First-principles data

HSE06 hybrid DFT predicts that a film, in (001) orientation, of LaAlGe$_2$ (~7 Å thick, indexed on the ordered crystal's axes, outermost Al replaced by Co) (remark: doubtful: this k-mesh is coarse for a metal) has a work function of 3.95 eV.
HSEsol gives a film, in (100) orientation, of BaInP (~8 Å thick, indexed on the ordered crystal's axes, outermost Ba replaced by Ca) a work function of 4.03 eV.
r2SCAN meta-GGA gives the (110) surface plane of Li$_2$NiIn in F-43m, cubic (slab thickness = 4.3 Å) a work function of 3.59 eV.
HSE06 hybrid DFT gives the (110) surface of ScZrZn2 in Fm-3m (11.6 Å film) a work function of 4.02 eV.
HSE06 hybrid DFT gives a (110) film of BaCa2Mg (about 12 Å thick (on the ordered crystal's own axes), with La for the outermost Ca) a work function of 2.73 eV.
DFT (PBEsol) gives the (110) surface plane of MnFe$_2$Ga in Fm-3m, cubic (slab thickness = 4.0 Å) (remark: not the ground state; doubtful: the run may have ended in a false, metastable or unconverged electronic or spin state) a work function of 4.77 eV.
DFT (PBEsol) predicts that the (110) surface of Ca4Au5In in P4/mmm (5.0 Å film) has a work function of 2.98 eV.
r2SCAN meta-GGA predicts that the (010) surface plane of PdAu$_2$Sn$_4$ in C2/m, monoclinic (slab thickness = 6.3 Å) has a work function of 4.43 eV.
rev-vdW-DF2 gives the (100) surface plane of Pd$_7$InGe$_2$ in I4/mmm, tetragonal (slab thickness = 8.0 Å) a work function of 4.70 eV.
r2SCAN+D3(BJ) predicts that the (101) surface plane of CaZr$_4$Zn$_5$ in P4/mmm, tetragonal (slab thickness = 9.9 Å) has a work function of 3.69 eV.
DFT (PBEsol) gives the (100) surface plane of Pd$_4$Au$_5$ in I4/mmm, tetragonal (slab thickness = 8.5 Å) a work function of 5.06 eV.
r2SCAN meta-GGA predicts that the (10-10) surface plane of GdPdSb in P6$_3$mc, hexagonal (slab thickness = 3.9 Å) has a work function of 4.57 eV.
r2SCAN meta-GGA predicts that the (100) surface plane of Pd$_7$InSb$_2$ in I4/mmm, tetragonal (slab thickness = 4.0 Å) has a work function of 4.71 eV.
r2SCAN meta-GGA gives the (010) surface plane of orthorhombic MnNiGe (slab thickness = 5.4 Å) a work function of 4.64 eV.
SOGGA predicts that a freestanding sheet of TaSnPtS$_6$ in Cm, monoclinic (1 monolayer) (remark: doubtful) has a work function of 5.20 eV.
r2SCAN meta-GGA predicts that the (11-20) surface plane of Co$_2$Pd$_2$Ni$_3$ in R3m, rhombohedral (slab thickness = 6.4 Å) has a work function of 4.43 eV.
r2SCAN meta-GGA gives a freestanding sheet of FePd$_2$O$_6$ (remark: doubtful: the cell's symmetry or starting geometry may have kept it from a lower structure) a work function of 7.22 eV.
DFT (PBEsol) gives the (100) surface plane of BaYBi in I4/mmm, tetragonal (slab thickness = 9.8 Å) a work function of 2.88 eV.
BEEF-vdW predicts that the (10-10) surface plane of TiMoC$_2$ in R-3m, rhombohedral (slab thickness = 3.5 Å) has a work function of 4.06 eV.
TM predicts that the (010) surface plane of ZrNbNiP in P2$_1$/m, monoclinic (slab thickness = 3.6 Å) has a work function of 3.46 eV.
DFT (PBEsol) gives the (11-20) surface of ZrNiCuAl in P-6m2 (10.3 Å film) a work function of 4.41 eV.
r2SCAN+D3(BJ) predicts that the (001) surface of TaIrSi in Pnma (14.5 Å film) has a work function of 4.54 eV.
N12 predicts that arsenic at the sulfur position (next to 2 Mo and 1 W) in a sheet of WMoS$_2$Se$_2$ (1 out of 12) (remark: doubtful) has a work function of 4.87 eV.
HSE12 predicts that the (0001) surface plane of VRh$_3$ in P6$_3$/mmc, hexagonal (slab thickness = 8.5 Å) has a work function of 5.17 eV.